Calculated properties

The reaction O-H* + Si(nBu)(OH)3 → O-Si(nBu)(OH)2* + H2O (Si(nBu)(OH)3 = butyltrihydroxysilane) on methyl-terminated amorphous SiO2 with residual OH (2.8 Si-CH3 and 1.4 OH per nm²), a model of SiOCH (A = 1.45 nm², P = 10 Pa) was studied in transition-state theory on optB88-vdW//r²SCAN+rVV10 (remark: r2SCAN+rVV10 missed its lab check on sticking probabilities; one patch of a glass that a learned potential made; the slab may have a lower form; with estimated vibrations), where its Arrhenius Ea of the reaction from the adsorbed state at 250 °C equals 1.40 eV, its base-10 logarithm of the unimolecular rate constant from the adsorbed state in s⁻¹ at 250 °C equals -1.0, its lg(k_rev/s⁻¹), T = 250 °C equals 3.1 and its log10 of the reactive uptake coefficient at 250 °C equals -8.7.